DFT results

Crystal; Theory; Remark; Site-exchange rate per path with a top-layer atom, 25 °C [s⁻¹]; Site-exchange rate per path with a top-layer atom, 100 °C [s⁻¹]; Site-exchange rate per path with a top-layer atom, 250 °C [s⁻¹]; Site-exchange rate per path with a top-layer atom, 400 °C [s⁻¹]
Ru adatom on pseudomorphic 2 ML Pd/W(110); transition-state theory on r2SCAN+rVV10; "not checked against measurements; the adatom is metastable, as it's lower once it enters or rearranges the surface; a lower route may have been missed; the added element's arrangement is assumed; the prefactor is assumed, and may be tenfold off"; 3.4; 890; 500000; 1.7e+07
individual Cu ad-atom on Cu(100) whose topmost layer has one in four atoms replaced by Ta; transition-state theory on r2SCAN+rVV10; "not checked against measurements; a lower route may have been missed; the adatom is partly embedded, or the surface buckles under it; the added element's arrangement is assumed; the prefactor is assumed, and may be tenfold off"; 2.5e+08; 1.8e+09; 1.7e+10; 5.7e+10